Crystal & Symmetry & Theory & Result \\
\hline
FePO4·H2O & C2/c & r²SCAN+U & principal component of the electric field gradient at the phosphorus site -0.99 ×10²¹ V/m²; EFG asymmetry (P) 0.69 \\
lanthanum silver selenide (La2AgSe) & Cmcm, No. 63 & r²SCAN+rVV10 & principal component of the electric field gradient at the silver site -13.4 ×10²¹ V/m²; EFG asymmetry (Ag) 0.45; principal component of the electric field gradient at the selenium site 0.93 ×10²¹ V/m²; EFG asymmetry (Se) 0.92 \\